{"formula": "Ru2SrGeN", "sg": "Cmcm", "xc": "DFT-r2SCAN", "cell volume per atom [A^3/atom]": 16.2}
{"formula": "N2S3Cl2", "sg": "P21", "xc": "r2SCAN+rVV10", "cell volume per atom [A^3/atom]": 21.0}
{"formula": "Au3Sr2As", "sg": "Fmmm", "xc": "DFT-r2SCAN", "cell volume per atom [A^3/atom]": 25.2}
{"formula": "ordered Ba2.5Sr1.5Pt", "sg": "Ibam", "xc": "DFT-r2SCAN", "cell volume per atom [A^3/atom]": 50.8}